yttrium silver telluride Y5AgTe4 (I4/m), (110) slab, top layer Te, then Y / r²SCAN+rVV10 / surface energy σ 0.78 J m-2